BN, two-dimensional crystal, under an in-plane biaxial strain of +1% by PET-OMat-S (machine-learned potential) -> lowest optical-branch frequency at the BZ center (negative for an imaginary mode) 789.4 1/cm